Calculated properties

When Sc-doped Cu is calculated with r2SCAN meta-GGA, the change in stacking fault energy per unit solute concentration is -2.17 mJ/m² per at.%, the SFE of the pure metal is 51.1 mJ/m² and the lattice volume expansion per solute atom is 9.34 Å^3.